Computed values

BEEF-vdW run on VSn3S4Te4 (P3m1), Sb substituting for S (site 4 of 4), 1 in 12 (remark: doubtful: the cells may differ in a second way, such as a distortion that only some of them made, so their differences needn't come from the stated change) finished: density of states N(E) averaged over approximately EF ± 0.4 eV = 0.636 states/eV per atom, DOS spin polarization near EF = 21.47 %, net spin magnetisation per cell = 3.794 μ_B, maximum local spin moment = 1.475 μ_B
SOGGA run on ScZrCu4Ga2 intermetallic (#187) finished: density of states N(E) averaged over approximately EF ± 0.4 eV = 0.457 states/eV per atom
HSE06 run on potassium thallium gold telluride (KTlAu2Te2) (#164), neutral missing gold atom, 24-atom cell finished: density of states N(E) averaged over approximately EF ± 0.4 eV = 0.155 states/eV per atom
PBEsol run on barium yttrium hafnium oxide (Ba2YHfO6) (#225), neutral yttrium antisite on the barium site, 40-atom cell finished: density of states N(E) averaged over approximately EF ± 0.4 eV = 0.698 states/eV per atom
r2SCAN+rVV10 run on Zr5Sn3P (P63/mcm), Cd substituting for Sn, 1 in 12 finished: density of states N(E) averaged over approximately EF ± 0.4 eV = 0.534 states/eV per atom
r2SCAN run on magnesium titanium oxide (MgTi2O4) (#160), substitutional nitrogen impurity at the oxygen site (site 4 of 4), 1 in 16 finished: density of states N(E) averaged over approximately EF ± 0.4 eV = 0.426 states/eV per atom
r2SCAN+D3(BJ) run on Pt4TiSe5Te5 (#156), substitutional sulfur impurity at the tellurium site (site 2 of 5), 1 in 15 finished: density of states N(E) averaged over approximately EF ± 0.4 eV = 0.364 states/eV per atom, DOS spin polarization near EF = 9.61 %, net spin magnetisation per cell = 0.403 μ_B, maximum local spin moment = 0.161 μ_B
PBEsol run on Ag5In3 intermetallic (#156), neutral missing silver atom (site 4 of 5), 32-atom cell finished: density of states N(E) averaged over approximately EF ± 0.4 eV = 0.327 states/eV per atom
r2SCAN+D3(BJ) run on copper gallium germanide (Cu4GaGe) (#74) finished: density of states N(E) averaged over approximately EF ± 0.4 eV = 0.215 states/eV per atom
HSEsol run on yttrium indium telluride (YIn3Te4) (#166) finished: density of states N(E) averaged over approximately EF ± 0.4 eV = 0.222 states/eV per atom
HSE06+D3(BJ) run on ordered Zr0.5Ti0.5Se2 (#10), substitutional rhodium impurity at the titanium site, 12.5% Rh finished: density of states N(E) averaged over approximately EF ± 0.4 eV = 0.114 states/eV per atom
r2SCAN+D3(BJ) run on tantalum tungsten molybdenum selenide (TaW2MoSe8) (#8), neutral missing tungsten atom (site 1 of 2), 24-atom cell (remark: doubtful: the average over energy may be far from the value at the Fermi level itself, and can even change the other way) finished: density of states N(E) averaged over approximately EF ± 0.4 eV = 0.363 states/eV per atom
TM run on hexagonal ZrP (#194), substitutional boron impurity at the phosphorus site (site 1 of 2), 1 in 16 finished: density of states N(E) averaged over approximately EF ± 0.4 eV = 0.321 states/eV per atom
PBEsol run on ScRhPtSn (I-4m2), Co substituting for Rh, 1 in 8 finished: density of states N(E) averaged over approximately EF ± 0.4 eV = 0.475 states/eV per atom, DOS spin polarization near EF = 5.53 %, net spin magnetisation per cell = 0.945 μ_B, maximum local spin moment = 0.872 μ_B
r2SCAN run on Ti2FeAl3 intermetallic (#194) finished: density of states N(E) averaged over approximately EF ± 0.4 eV = 0.740 states/eV per atom, DOS spin polarization near EF = -12.37 %, maximum local spin moment = 2.250 μ_B
HISS run on MoCu5 (P4/mmm), Au substituting for Cu (site 2 of 3), 1 in 45 (remark: doubtful) finished: density of states N(E) averaged over approximately EF ± 0.4 eV = 0.374 states/eV per atom
rMS-RPBEl run on niobium silicide (Nb5Si3) (#69), substitutional chromium impurity at the silicon site (9-fold site), 1 in 12 finished: density of states N(E) averaged over approximately EF ± 0.4 eV = 0.485 states/eV per atom
PBEsol run on SrCu3O4 (Cmmm) finished: density of states N(E) averaged over approximately EF ± 0.4 eV = 0.331 states/eV per atom, DOS spin polarization near EF = 4.95 %, maximum local spin moment = 0.185 μ_B
r2SCAN run on HfTi2VN4 (P4mm) finished: density of states N(E) averaged over approximately EF ± 0.4 eV = 0.532 states/eV per atom
HISS run on calcium tantalum oxide (Ca6TaO8) (#139) finished: density of states N(E) averaged over approximately EF ± 0.4 eV = 0.281 states/eV per atom
TM run on CrRu3 intermetallic (#44) finished: density of states N(E) averaged over approximately EF ± 0.4 eV = 0.979 states/eV per atom
r2SCAN run on ordered BaAg2Sn0.5Ge1.5 (#115), neutral missing barium atom, 30-atom cell finished: density of states N(E) averaged over approximately EF ± 0.4 eV = 0.494 states/eV per atom
HSE06 run on Pt8PdCu2 intermetallic (#2) finished: density of states N(E) averaged over approximately EF ± 0.4 eV = 0.753 states/eV per atom
HSE06 run on AlB2-type NbB2 (P6/mmm), Ga substituting for Nb, 4.17% Ga finished: density of states N(E) averaged over approximately EF ± 0.4 eV = 0.285 states/eV per atom
rMS-RPBEl run on YPtP (P-6m2) finished: density of states N(E) averaged over approximately EF ± 0.4 eV = 0.367 states/eV per atom
AM05 run on MoAlN2 (P3m1) finished: density of states N(E) averaged over approximately EF ± 0.4 eV = 0.621 states/eV per atom
r2SCAN+SOC run on ordered TaW2.5Mo0.5N4 (#1), neutral missing tungsten atom (site 2 of 5), 32-atom cell finished: density of states N(E) averaged over approximately EF ± 0.4 eV = 0.349 states/eV per atom
r2SCAN run on nickel antimonide (Ni5Sb2) (#2) finished: density of states N(E) averaged over approximately EF ± 0.4 eV = 0.716 states/eV per atom
PBEsol run on FePdNi intermetallic (#107), neutral missing iron atom, 27-atom cell finished: density of states N(E) averaged over approximately EF ± 0.4 eV = 0.941 states/eV per atom, DOS spin polarization near EF = -49.96 %, net spin magnetisation per cell = 31.29 μ_B, maximum local spin moment = 2.945 μ_B
LDA run on NiAs-type TiSe (P63/mmc), Ag substituting for Ti, 1 in 18 finished: density of states N(E) averaged over approximately EF ± 0.4 eV = 0.789 states/eV per atom
HSE06 run on TiTa2W3 intermetallic (#123), substitutional hafnium impurity at the tantalum site, 1 in 8 finished: density of states N(E) averaged over approximately EF ± 0.4 eV = 0.922 states/eV per atom
PBEsol run on Zr3V2Ge3 (P63/mcm) finished: density of states N(E) averaged over approximately EF ± 0.4 eV = 0.661 states/eV per atom